DFT results

crystal; symmetry; case; functional; result
Co₃FeAl₄; P4/mmm; -; PBEsol+DMFT; "maximum dynamically screened moment of a d shell in the paramagnetic state 0.484 μB; largest instantaneous d-shell magnetic moment 1.686 μB; quasiparticle mass enhancement 1/Z 1.521"
TiCo₂Ni; I4̄m2; -; SevenNet-0 (machine-learned potential); heat of formation -0.34 eV/atom
chalcopyrite AgGaSe₂; -; shear strain of +2.25% between the [110] and [001] directions; DFT-r2SCAN; electron effective mass m* 0.10 m_e
Ag2PuCl6; C2/m; -; DFT-r2SCAN; atomic volume 26.7 Å^3/atom